DFT results

## adsorbate-free Si(100)-p(2×2) with tilted Si–Si dimers, etch step SF4(g) → F (on 1 Si) + SF3 (on 1 Si) (SF4 breaking its S-F bond), cell area 1.18 nm²
rev-vdW-DF2//r²SCAN+rVV10 results
remark: not checked against measurements
adsorption energy E_ads before reaction (negative = exothermic): -0.68 eV
ΔE (separated reactants → product): -3.86 eV

## α-quartz SiO2(0001) with 9.7 geminal silanols per nm², etch step (*O)2SiF2 + Cl2(g) → (*O)SiClF2 + *OCl (Cl2 breaking the Si-O back bond), 1.44 nm² cell
HSE06-D3(BJ)//r²SCAN+rVV10 results
remark: not checked against measurements
adsorption energy E_ads before reaction (negative = exothermic): -0.33 eV